DFT results

Task: estimate the DFT (r2SCAN) result for MnAl2Ga (P42/mnm) (remark: doubtful: it includes the strain energy of another functional's geometry).
Answer: ΔE_mix vs. P42/mnm MnGa3 and P42/mnm MnAl3 -18.82 meV per atom